First-principles data

Crystal, System, Functional, Remark, Energy of the heaped or upright form less the flat-lying form [eV]
supported Fe_5 cluster on bare TiN(100), before reaction with the surface, r2SCAN+rVV10, this method missed its lab check; its magnetic state differs between methods, -0.57